As₂CCa₃Ti (No. 187) by optB88-vdW (remark: not the ground state) -> density of states within about 0.2 eV of the Fermi level 0.587 states/eV per atom, spin polarisation near the Fermi level 8.56 %, largest spin moment on one atom 0.698 μB
SSeV (No. 187), -2% (0001) biaxial strain by LDA (VWN) -> density of states within about 0.2 eV of the Fermi level 1.004 states/eV per atom, largest spin moment on one atom 0.001 μB